First-principles data

With ωB97M-V without VV10//ωB97X-D3(BJ), we obtain for gaseous GeCl2(SMe2) (name: dichloro(dimethyl sulfide)germanium) (remark: not checked against measurements) an orientationally averaged static electronic polarizability of 16.5 Å3. Calculations on gaseous Rh(O2CH)3 (name: tris(formato)rhodium) with ωB97M-V without VV10//ωB97X-D3(BJ) (remark: not checked against measurements) yield an orientationally averaged static electronic polarizability of 12.9 Å3. With ωB97M-V without VV10//ωB97X-D3(BJ), we obtain for gaseous IrCp(NCMe) (name: (acetonitrile)(cyclopentadienyl)iridium) (remark: not checked against measurements) an orientationally averaged static electronic polarizability of 20.7 Å3. Calculations on gaseous SiH2(NMe2)2 (name: bis(dimethylamino)silane) with ωB97M-V without VV10//ωB97X-D3(BJ) (remark: not checked against measurements) yield an orientationally averaged static electronic polarizability of 14.3 Å3. Calculations on gaseous Sn(nBu)Cl2 (name: butyldichlorotin) with ωB97M-V without VV10//ωB97X-D3(BJ) (remark: not checked against measurements) yield an orientationally averaged static electronic polarizability of 18.0 Å3. With ωB97M-V without VV10//ωB97X-D3(BJ), we obtain for gaseous PCl2(NHMe) (name: dichloro(methylamino)phosphine) (remark: not checked against measurements) an orientationally averaged static electronic polarizability of 11.3 Å3. With ωB97M-V without VV10//ωB97X-D3(BJ), we obtain for gaseous CFBr2I (name: dibromofluoroiodomethane) (remark: not checked against measurements) an orientationally averaged static electronic polarizability of 13.6 Å3. With ωB97M-V without VV10//ωB97X-D3(BJ), we obtain for gaseous Co(SiCl3)(CO) (name: carbonyl(trichlorosilyl)cobalt) (remark: not checked against measurements) an orientationally averaged static electronic polarizability of 16.8 Å3.